Crystal & Symmetry & System & Method & Remark & Result \\
\hline
Hf₂MnRh & Fm3̄m & (110) surface plane, 4.5 Å film & HSE06 & doubtful & work function 4.11 eV \\
CaTiF₆ & R3̄m & - & r²SCAN+D3(BJ)-ATM & - & theoretical energy band gap 4.76 eV \\
Sr₂Ir₂Si & C2/c & (100) surface plane, 9.6 Å film & PBEsol & - & work function 2.87 eV \\
Cs₂TaBr₆ & Fm3̄m & neutral tantalum self-interstitial (Taᵢ), 36-atom cell & HSE06 & - & DOS within ~0.4 eV of E_F 0.484 states/eV per atom \\
BaRu₂O₆ & Pbam & - & PBEsol & - & V/N 12.6 Å^3/atom \\
Be₄SbAsN₆ & Cm & - & WC & - & orientationally averaged effective hole mass (harmonic average) 0.690 m_0 \\
PdSO4 & C2/c & As substituting for O (site 2 of 2), 1 in 32 & DD-RSH-CAM & - & theoretical maximum bandgap in the neighbourhood of the Fermi energy 3.543 eV; theoretical E_LUMO − E_HOMO 3.543 eV; net spin magnetization integrated over the cell 1 μB; maximum spin magnetic moment on a single atom 0.466 μB \\
Sc₃RuCo₂Sn₃ & P6̄2m & (101̄0) surface plane, 6.4 Å film & PET-OMat-S (machine-learned potential) & - & specific surface energy 1.40 J m-2 \\